| Crystal | System | Theory | Remark | Result |
|---|---|---|---|---|
| elementary step HI* → H* + I* on the (111) surface of NiSi terminated by both Ni and Si, pre-covered with 6.0 I per nm² | 1.16 nm² of surface per periodic cell | optB88-vdW//rev-vdW-DF2 | the same calculation in rev-vdW-DF2 missed its lab check on clean surfaces' barriers; the surface itself rearranges; the layer rearranges into a higher form than its reference, and a lower one may exist | reverse activation barrier from the separately adsorbed products 1.11 eV |
| H loss from Si2H6* to give SiH3SiH2* and H* on the Si-terminated (110) facet of Mo3Si already carrying 5.9 I adatoms per nm² | 1.35 nm² of surface per periodic cell | rev-vdW-DF2 | this method missed its lab check on clean surfaces' barriers; getting through the layer probably has a higher barrier | reverse activation barrier from the separately adsorbed products 0.32 eV; energy of the transition state relative to the gas-phase reactant 0.16 eV |
| SiH2Cl2* → SiH2Cl* + Cl* on the Si-terminated tetragonal WSi2(112) surface with 4.8 CH3/nm² preadsorbed | 1.24 nm² of surface per periodic cell | rev-vdW-DF2 | this method missed its lab check on clean surfaces' barriers; the surface itself rearranges; the layer rearranges into a higher form than its reference, and a lower one may exist; the barrier may be too high, as the path starts above the reactants' lowest state | reverse activation barrier from the separately adsorbed products 1.16 eV |
| reaction HCOOH* → HCO* + OH* on Ru(0001) precovered with 1.3 dmpd per nm² | 1.59 nm² cell, dmpd: 2,4-dimethylpentadienyl | rev-vdW-DF2 | this method missed its lab check on clean surfaces' barriers; an adsorbed state may be short-lived | reverse activation barrier from the separately adsorbed products 0.71 eV |
| the reaction Si3H8* → SiH3SiH2SiH2* + H* on Co/Si-terminated CoSi(100) precovered with 3.2 Me-amd per nm² | 1.56 nm² cell, Me-amd: N,N'-dimethylacetamidinate | rev-vdW-DF2 | this method missed its lab check on clean surfaces' barriers; the layer rearranges into a lower form than its reference; the layer has a lower arrangement that the search missed | reverse activation barrier from the separately adsorbed products 0.84 eV |
| the reaction Si3H8* → SiH3SiH2* + SiH3* on Si-terminated tetragonal MoSi2(112) precovered with 8.1 Cl per nm² | 1.24 nm² cell | rev-vdW-DF2 | this method missed its lab check on clean surfaces' barriers; the surface itself rearranges; the layer rearranges into a higher form than its reference, and a lower one may exist; the layer has a lower arrangement that the search missed; may include a further rebuilding of the surface; DFT didn't follow the whole path | reverse activation barrier from the separately adsorbed products 1.98 eV |
| reaction Al(CH3)3* → Al(CH3)2* + CH3* on Al-terminated θ-CuAl2(001) precovered with 1.1 iPr-amd per nm² | 1.83 nm² cell, iPr-amd: N,N'-diisopropylacetamidinate | RPBE//rev-vdW-DF2 | - | reverse activation barrier from the separately adsorbed products 0.66 eV; energy of the transition state relative to the gas-phase reactant 0.56 eV |
| the reaction HI* → H* + I* on Rh(111) precovered with 1.9 (EtCp) per nm² | 1.57 nm² cell | RPBE//rev-vdW-DF2 | the saddle is mainly another motion than the bond's breaking | reverse activation barrier from the separately adsorbed products 2.10 eV |
| elementary step SiH2I2* → SiHI2* + H* on CoSi2(111) (Si termination) with CO pre-adsorbed at 3.6 per nm² | 1.12 nm² of surface per periodic cell | RPBE//rev-vdW-DF2 | - | reverse activation barrier from the separately adsorbed products 1.00 eV; energy of the transition state relative to the gas-phase reactant 1.05 eV |
| elementary step AlH(CH3)2* → Al(CH3)2* + H* on Al3Ta(110) (Al termination) with N(CH3)2 pre-adsorbed at 3.6 per nm² | 1.4 nm² of surface per periodic cell | r2SCAN+rVV10//rev-vdW-DF2 | the same calculation in rev-vdW-DF2 missed its lab check on clean surfaces' barriers; the layer rearranges into a higher form than its reference, and a lower one may exist | reverse activation barrier from the separately adsorbed products 0.75 eV |